First-principles data

crystal	space group	case	theory	remark	result
TaN	P-6m2	cleavage along a (10-10) plane doped with Cl at N sites, WC-type structure, 2.95 Cl per nm² or 1 per 4 primitive surface cells, neutral cell, cleaved between planes 1.70 Å apart, N-terminated on one side and Ta-terminated on the other	r2SCAN+rVV10 on r2SCAN geometries	not checked against measurements; r2SCAN probably overstates the clean faces' magnetism	change in unrelaxed cleavage energy per Cl atom with respect to the pristine crystal -5.18 eV; maximum traction under rigid separation (estimated at the r2SCAN peak-traction opening) 52.3 GPa; relative change in maximum cleavage stress with respect to the pristine crystal, estimated at the separation where the r²SCAN traction peaks -19.6 %
TaAl3	I4/mmm	D0₂₂, isotropic in-plane tension of (110), free to relax along the normal	DFT-r2SCAN	-	Ta-Al bond length (most elongated bond) under a biaxial strain of 0% 2.710 Å; Ta-Al bond length (most elongated bond) under a biaxial strain of 0.8% 2.732 Å; Ta-Al bond length (most elongated bond) under a biaxial strain of 2% 2.764 Å; Ta-Al bond length (most elongated bond) under a biaxial strain of 4% 2.819 Å; Ta-Al bond length (most elongated bond) under a biaxial strain of 6% 2.873 Å; Ta-Al bond length (most elongated bond) under a biaxial strain of 8% 2.927 Å
a-GaZnO (Ga:Zn = 5:1)	-	Zn atom (bonded to 4 O; 3.55 Å from the defect) at an O vacancy with one H 3.9 Å away (charge +1; as H on metal; the missing O was bonded to 3 Ga; the metals nearest to the vacant site are Ga at 1.8 Å, Ga at 2.1 Å, Ga at 2.4 Å, Ga at 2.9 Å and Ga at 3.2 Å)	HSE06 on r2SCAN geometries	such values missed their lab check; a learned potential made the glass	⁶⁷Zn NQCC (C_Q) -29.1 MHz
amorphous SiOCN with 11% H (modelled as Si40O40N18C10H14)	-	reaction Si-O + CH3OH → Si-OCH3 + H-O of one molecule with one Si-O bond, at one 1.68 Å bond picked for a low product, with the attacked Si bonded to 2 O, 1 N and 1 C, and the leaving O to 2 Si at an angle of 153° to the bond	r2SCAN on r2SCAN+rVV10 geometries	not checked against measurements; the glass is a bond-switching model	energy of the unreacted molecule adjacent to the bond vs. the isolated molecule and guest-free glass -0.40 eV